Simulation summary

## trigonal NbGe₂O₆ (P-31m)
r2SCAN meta-GGA results
remark: doubtful: a missing or small moment may come from starting with too little spin, or none
DOS within ~0.2 eV of EF: 0.380 states/eV per atom
Hill shear modulus: 126.7 GPa
Young's modulus E in the Hill approximation: 324.9 GPa
elastic constant C11: 426.9 GPa
elastic constant C12: 187.8 GPa
elastic constant C13: 169.4 GPa

## tetragonal CrNi₆Bi (P4/mmm)
PBEsol+SOC results
DOS within ~0.2 eV of EF: 1.105 states/eV per atom
highest spin magnetic moment among all atomic sites: 2.078 μB
magnitude of the largest atomic orbital magnetic moment: 0.037 μB

## orthorhombic Nb₃B₄ (Immm), (010) biaxial strain, ε = +0.8%
v2-sregTM results
DOS within ~0.2 eV of EF: 0.294 states/eV per atom

## monoclinic Cu₂ZnSnSe₂Te₂ (C2), under uniaxial strain of +1.5% in the [001] direction
DFT (PBEsol) results
DOS within ~0.2 eV of EF: 0.083 states/eV per atom
ΔE vs. the undeformed cell: 0.699 meV per atom
longitudinal stress in uniaxial tension (+) or compression (−): 0.620 GPa